Calculated properties

We ran scalar-relativistic MP2 on a free pair of neutral magnesium and xenon atoms (lowest electronic state found, relative to the separate atoms) (remark: not checked against measurements) and found that its pair interaction energy at an interatomic distance of 1.8 Å is 9.274 eV, its pair interaction energy at an interatomic distance of 2 Å is 5.089 eV, its pair interaction energy at an interatomic distance of 2.2 Å is 2.906 eV, its pair interaction energy at an interatomic distance of 2.4 Å is 1.732 eV, its pair interaction energy at an interatomic distance of 2.6 Å is 1.064 eV and its pair interaction energy at an interatomic distance of 2.8 Å is 0.659 eV.

We ran scalar-relativistic Hartree-Fock on a free pair of neutral sulfur and potassium atoms (lowest electronic state found, relative to the separate atoms) (remark: not checked against measurements) and found that its pair interaction energy at an interatomic distance of 1.6 Å is 10.05 eV, its pair interaction energy at an interatomic distance of 1.8 Å is 4.692 eV, its pair interaction energy at an interatomic distance of 2 Å is 1.572 eV and its pair interaction energy at an interatomic distance of 2.2 Å is -0.127 eV.

We ran scalar-relativistic r2SCAN on a free pair of neutral copper and iodine atoms (lowest electronic state found, relative to the separate atoms) (remark: not checked against measurements) and found that its pair interaction energy at an interatomic distance of 0.3 Å is 9356.6 eV, its pair interaction energy at an interatomic distance of 0.35 Å is 6286.0 eV, its pair interaction energy at an interatomic distance of 0.4 Å is 4419.9 eV, its pair interaction energy at an interatomic distance of 0.45 Å is 3138.6 eV, its pair interaction energy at an interatomic distance of 0.5 Å is 2235.4 eV and its pair interaction energy at an interatomic distance of 0.6 Å is 1216.9 eV.

When a free pair of neutral molybdenum and antimony atoms (lowest electronic state found, relative to the separate atoms) is calculated with scalar-relativistic PBE0 (remark: not checked against measurements), the pair interaction energy at an interatomic distance of 1.4 Å is 50.20 eV, the pair interaction energy at an interatomic distance of 1.5 Å is 33.32 eV, the pair interaction energy at an interatomic distance of 1.6 Å is 21.86 eV, the pair interaction energy at an interatomic distance of 1.8 Å is 7.783 eV, the pair interaction energy at an interatomic distance of 2 Å is 1.567 eV and the pair interaction energy at an interatomic distance of 2.2 Å is -0.941 eV.

We ran scalar-relativistic PBE0 on an isolated pair of neutral La and Tl atoms (lowest electronic state found, relative to the separate atoms) (remark: not checked against measurements; lacks spin-orbit coupling, which matters here) and found that its pair interaction energy at an interatomic distance of 1.2 Å is 155.9 eV, its pair interaction energy at an interatomic distance of 1.3 Å is 104.7 eV, its pair interaction energy at an interatomic distance of 1.4 Å is 71.62 eV, its pair interaction energy at an interatomic distance of 1.5 Å is 49.51 eV, its pair interaction energy at an interatomic distance of 1.6 Å is 34.34 eV and its pair interaction energy at an interatomic distance of 1.8 Å is 16.26 eV.

When a free pair of neutral zinc and indium atoms (lowest electronic state found, relative to the separate atoms) is calculated with scalar-relativistic LDA (remark: not checked against measurements), the pair interaction energy at an interatomic distance of 1.3 Å is 41.69 eV, the pair interaction energy at an interatomic distance of 1.4 Å is 26.93 eV, the pair interaction energy at an interatomic distance of 1.5 Å is 17.33 eV, the pair interaction energy at an interatomic distance of 1.6 Å is 11.11 eV, the pair interaction energy at an interatomic distance of 1.8 Å is 4.327 eV and the pair interaction energy at an interatomic distance of 2 Å is 1.337 eV.

When a free pair of neutral aluminum and cesium atoms (lowest electronic state found, relative to the separate atoms) is calculated with scalar-relativistic PBE0 (remark: not checked against measurements), the pair interaction energy at an interatomic distance of 0.6 Å is 793.3 eV, the pair interaction energy at an interatomic distance of 0.7 Å is 486.8 eV, the pair interaction energy at an interatomic distance of 0.8 Å is 305.4 eV, the pair interaction energy at an interatomic distance of 0.9 Å is 200.7 eV, the pair interaction energy at an interatomic distance of 1 Å is 138.4 eV and the pair interaction energy at an interatomic distance of 1.1 Å is 98.49 eV.

We ran scalar-relativistic MP2 on an isolated pair of neutral Co and Rh atoms (lowest electronic state found, relative to the separate atoms) (remark: not checked against measurements; less sure, as one determinant describes the pair poorly) and found that its pair interaction energy at an interatomic distance of 1.8 Å is -1.285 eV and its pair interaction energy at an interatomic distance of 2 Å is -1.586 eV.

We ran scalar-relativistic CCSD(T) on a free pair of neutral arsenic and lead atoms (lowest electronic state found, relative to the separate atoms) (remark: not checked against measurements; lacks spin-orbit coupling, which matters here) and found that its pair interaction energy at an interatomic distance of 1.8 Å is 4.526 eV, its pair interaction energy at an interatomic distance of 2 Å is 0.063 eV and its pair interaction energy at an interatomic distance of 2.2 Å is -1.634 eV.

We ran scalar-relativistic LDA on a free pair of neutral argon and selenium atoms (lowest electronic state found, relative to the separate atoms) (remark: not checked against measurements) and found that its pair interaction energy at an interatomic distance of 0.2 Å is 11265.8 eV, its pair interaction energy at an interatomic distance of 0.25 Å is 6889.6 eV, its pair interaction energy at an interatomic distance of 0.3 Å is 4467.1 eV, its pair interaction energy at an interatomic distance of 0.35 Å is 3060.8 eV, its pair interaction energy at an interatomic distance of 0.4 Å is 2198.9 eV and its pair interaction energy at an interatomic distance of 0.45 Å is 1616.2 eV.

We ran scalar-relativistic PBE0 on a free pair of neutral scandium and manganese atoms (lowest electronic state found, relative to the separate atoms) (remark: not checked against measurements) and found that its pair interaction energy at an interatomic distance of 1.8 Å is 0.637 eV and its pair interaction energy at an interatomic distance of 2 Å is 0.244 eV.

When a free pair of neutral nitrogen and bismuth atoms (lowest electronic state found, relative to the separate atoms) is calculated with scalar-relativistic ωB97M-V (remark: not checked against measurements; lacks spin-orbit coupling, which matters here), the pair interaction energy at an interatomic distance of 1.4 Å is 7.780 eV, the pair interaction energy at an interatomic distance of 1.5 Å is 2.773 eV, the pair interaction energy at an interatomic distance of 1.6 Å is -0.158 eV, the pair interaction energy at an interatomic distance of 1.8 Å is -2.385 eV and the pair interaction energy at an interatomic distance of 2 Å is -2.402 eV.

We ran scalar-relativistic LDA on a free pair of neutral krypton and lanthanum atoms (lowest electronic state found, relative to the separate atoms) (remark: not checked against measurements) and found that its pair interaction energy at an interatomic distance of 2.4 Å is 1.257 eV, its pair interaction energy at an interatomic distance of 2.6 Å is 0.404 eV, its pair interaction energy at an interatomic distance of 2.8 Å is 0.051 eV, its pair interaction energy at an interatomic distance of 3 Å is -0.071 eV, its pair interaction energy at an interatomic distance of 3.25 Å is -0.098 eV and its pair interaction energy at an interatomic distance of 3.5 Å is -0.089 eV.

When a free pair of neutral potassium and thallium atoms (lowest electronic state found, relative to the separate atoms) is calculated with scalar-relativistic MP2 (remark: not checked against measurements; lacks spin-orbit coupling, which matters here), the pair interaction energy at an interatomic distance of 1 Å is 179.2 eV, the pair interaction energy at an interatomic distance of 1.1 Å is 120.2 eV, the pair interaction energy at an interatomic distance of 1.2 Å is 82.02 eV, the pair interaction energy at an interatomic distance of 1.3 Å is 56.69 eV, the pair interaction energy at an interatomic distance of 1.4 Å is 39.59 eV and the pair interaction energy at an interatomic distance of 1.5 Å is 27.91 eV.

We ran scalar-relativistic MP2 on an isolated pair of neutral Be and Ar atoms (lowest electronic state found, relative to the separate atoms) (remark: not checked against measurements) and found that its pair interaction energy at an interatomic distance of 0.7 Å is 98.60 eV, its pair interaction energy at an interatomic distance of 0.8 Å is 66.93 eV, its pair interaction energy at an interatomic distance of 0.9 Å is 44.66 eV, its pair interaction energy at an interatomic distance of 1 Å is 29.38 eV, its pair interaction energy at an interatomic distance of 1.1 Å is 19.29 eV and its pair interaction energy at an interatomic distance of 1.2 Å is 12.78 eV.

We ran scalar-relativistic PBE0 on an isolated pair of neutral Zn atoms (lowest electronic state found, relative to the separate atoms) (remark: not checked against measurements) and found that its pair interaction energy at an interatomic distance of 0.25 Å is 9301.4 eV, its pair interaction energy at an interatomic distance of 0.3 Å is 6074.9 eV, its pair interaction energy at an interatomic distance of 0.35 Å is 4105.6 eV, its pair interaction energy at an interatomic distance of 0.4 Å is 2762.1 eV, its pair interaction energy at an interatomic distance of 0.45 Å is 1919.7 eV and its pair interaction energy at an interatomic distance of 0.5 Å is 1381.0 eV.